Computed values

DFT (r2SCAN) gives CdZn2S3 in Cc a min. Zn–1NN distance of 2.326 angstrom and a maximum first-shell Zn–neighbour separation r_max of 2.357 angstrom. MACE-MPA-0 (machine-learned potential) predicts that Sc2BaSnO6 in R3 has an incompressibility of 125 GPa. SCAN+rVV10 gives Ba2Sc2O5 in P4/mmm a ΔE_f of -3.5 eV atom⁻¹. DFT (r2SCAN) gives Cs2GeF2Cl4 in I4/mmm (+3% biaxial strain in the (001) plane) a unit-cell parameter a of 7.267 angstrom, a lattice constant c of 10.05 angstrom, a D_calc of 3.244 g cm⁻³, a mean nearest-neighbor separation of 2.428 angstrom, a min. Ge–1NN distance of 1.792 angstrom and a maximum first-shell Ge–neighbour separation r_max of 1.792 angstrom.